optPBE-vdW run on palladium diselenide in #14, under biaxial strain of -3% in the (010) plane finished: strain energy = 13.30 meV per atom, average in-plane stress (σxx + σyy)/2 (tensile > 0) = -3.126 GPa
r²SCAN run on GaCu2Ag in #123 finished: elastic stiffness c44 = 79.88 GPa